compound	space group	case	functional	DMFT-calculated electronic gap of the paramagnet [eV]
Co7Ni3	No. 38	double counting: fixed, kelvin: 600	r2SCAN+DMFT at 600 K with a fixed double counting, paramagnetic	0.0